{"formula": "InGeF7", "sg": "P21", "xc": "r2SCAN", "remark": "signs depend on the cell's orientation", "d16 (SHG) [pm/V]": 0.08, "d14 (SHG) [pm/V]": 0.06, "d22 (SHG) [pm/V]": -0.03, "d23 (SHG) [pm/V]": 0.01}
{"formula": "Ag2WSe4", "sg": "I-42m", "xc": "r2SCAN", "remark": "signs depend on the cell's orientation", "d14 (SHG) [pm/V]": 43.5}